Computed values

An O atom (neighbours Zn at 1.90 Å (which has 4 O), Zn at 1.95 Å (4 O), In at 2.09 Å (5 O), Zn at 2.09 Å (5 O); 3.29 Å from the defect) at an O vacancy (charge 0; the missing O was bonded to 1 In, 1 Ga and 1 Zn; nearest metals Ga at 1.6 Å, In at 2.4 Å, Zn at 2.5 Å, Zn at 2.8 Å and In at 3.0 Å) in a-InGaZnO4 obtained at a quenching rate of 270 K ps⁻¹ (1 eV broadening, energy scale calibrated to ZnO's measured peak) was studied in r2SCAN with a full core hole (remark: not checked against measurements; a learned potential made the glass; it may ionize in a larger cell), where its absolute height of the 1st of 4 peaks in the oxygen K-edge absorption spectrum equals 0.79 Mb, its O K-edge absorption cross section at the 2nd of 4 peaks equals 0.73 Mb, its O K-edge XAS peak height (absolute cross section, 3rd of 4 peaks) equals 0.95 Mb and its σ_abs at the 4th of 4 O K-edge maxima equals 0.51 Mb.